- cyclic adsorbate CH(SiH$_2$)CHCHCHCH on the Si termination of HfSi(210) (lattice constants a > c > b): rev-vdW-DF2 Si–C bond length in the adsorbate 1.95 Å, longest C–C bond in the adsorbed species 1.54 Å